ZrMoC₂ (space group P4/mmm), (001)-plane biaxial strain: -1.5% by DFT (r2SCAN) (remark: doubtful) => energy relative to the unstrained cell 11.55 meV/atom
Ba₁₀N₅ClBr₄ (space group R-3m), +2.25% axial strain along [11-20] at fixed cross-section by DFT (PBEsol) => energy relative to the unstrained cell 2.820 meV/atom, uniaxial stress, positive in tension 1.427 GPa
rock-salt NaF (space group Fm-3m), +1% uniaxial strain along [110] by DFT (PBE) => energy relative to the unstrained cell 0.136 meV/atom, uniaxial stress, positive in tension 0.684 GPa
MgCd₂Se₃ (space group P2₁), -0.5% axial strain in the [010] direction by PET-OMAD-S (machine-learned potential) => energy relative to the unstrained cell 0.081 meV/atom, uniaxial stress, positive in tension -0.184 GPa
Fe₃PtNi₈ (space group Pmmm), (001)-plane biaxial strain: +1.5% by MACE-MPA-0 (machine-learned potential) => energy relative to the unstrained cell 4.443 meV/atom, mean in-plane stress, positive in tension 3.920 GPa
Co3GeSi2 (space group Cmmm), -2% biaxial strain in the (010) plane by PET-OMat-S (machine-learned potential) => energy relative to the unstrained cell 5.496 meV/atom, mean in-plane stress, positive in tension -3.957 GPa
WMoCo₆ (space group P-6m2), +2% axial strain along [0001] at fixed cross-section by PET-OMat-S (machine-learned potential) => energy relative to the unstrained cell 6.178 meV/atom, uniaxial stress, positive in tension 8.397 GPa
In₂Hf₂O₇ (space group C2/m), +1.5% shear deformation between [010] and [100] by PET-OMat-S (machine-learned potential) => energy relative to the unstrained cell 0.364 meV/atom, shear stress 0.512 GPa
Mo₄Se₅Te₃ (space group P3m1), (0001)-plane biaxial strain: +3.6% by PBE+D3(BJ) => energy relative to the unstrained cell 30.32 meV/atom, mean in-plane stress, positive in tension 6.134 GPa
layered hexagonal AlN, (10-10)-plane biaxial strain: +1.5% by SevenNet-l3i5 (machine-learned potential) => energy relative to the unstrained cell 3.561 meV/atom, mean in-plane stress, positive in tension 3.788 GPa
VPBr, sheet, +1% biaxial strain in its plane by MACE-MPA-0 (machine-learned potential) => energy relative to the unstrained cell 1.351 meV/atom, mean in-plane stress, positive in tension 0.650 N/m
Sr₂N (space group R-3m), -0.5% axial strain in the [0001] direction by PET-OMAD-S (machine-learned potential) => energy relative to the unstrained cell 0.028 meV/atom, uniaxial stress, positive in tension -0.041 GPa
rock-salt RbH (space group Fm-3m), -0.75% biaxial strain in the (001) plane by PET-MAD-S 1.6 (machine-learned potential) => energy relative to the unstrained cell 0.298 meV/atom, mean in-plane stress, positive in tension -0.252 GPa
PbCdSe₂ (space group R-3m), (0001)-plane biaxial strain: +1.5% by SevenNet-0 (machine-learned potential) => energy relative to the unstrained cell 2.691 meV/atom, mean in-plane stress, positive in tension 1.056 GPa
YRe₂SiC (space group Cmcm), (001)-plane biaxial strain: -1% by PET-OMat-S (machine-learned potential) => energy relative to the unstrained cell 3.310 meV/atom, mean in-plane stress, positive in tension -3.516 GPa
willemite-II Si₃N₄, +2.4% axial strain in the [001] direction by DFT (PBE) => energy relative to the unstrained cell 4.137 meV/atom, uniaxial stress, positive in tension 5.810 GPa
C14 NbFe₂, +1.5% shear deformation between [0001] and [1-100] by PET-OMat-S (machine-learned potential) => energy relative to the unstrained cell 0.563 meV/atom, shear stress 0.910 GPa
SnGeSiN₄ (space group Pm), (100)-plane biaxial strain: +3% by PET-OMAD-S (machine-learned potential) => energy relative to the unstrained cell 19.75 meV/atom, mean in-plane stress, positive in tension 7.885 GPa
HfZr₄O₁₀ (space group I4/mmm), (001)-plane biaxial strain: -0.75% by SevenNet-l3i5+D3(BJ) (machine-learned potential) => energy relative to the unstrained cell 1.897 meV/atom, mean in-plane stress, positive in tension -3.591 GPa
Ge₃Si₃N₈ (space group P-6), (0001)-plane biaxial strain: +1% by DFT (PBE) => energy relative to the unstrained cell 3.251 meV/atom, mean in-plane stress, positive in tension 4.431 GPa
T′-La₂CuO₄, +2.4% axial strain in the [110] direction by PET-OMat-S (machine-learned potential) => energy relative to the unstrained cell 6.029 meV/atom, uniaxial stress, positive in tension 5.542 GPa
LiZnSb (space group P63mc), +2.4% uniaxial strain along [010] by PET-OMat-S (machine-learned potential) => energy relative to the unstrained cell 1.955 meV/atom, uniaxial stress, positive in tension 1.248 GPa
SnGe2O6 (space group C2/c), -0.5% biaxial strain in the (001) plane by PET-MAD-S 1.6 (machine-learned potential) => energy relative to the unstrained cell 0.335 meV/atom, mean in-plane stress, positive in tension -0.856 GPa
FePdCo₂ (space group I4/mmm), biaxially strained by +2.4% in the (001) plane, cell otherwise fixed by EAM (force field) => energy relative to the unstrained cell 15.19 meV/atom, mean in-plane stress, positive in tension 7.922 GPa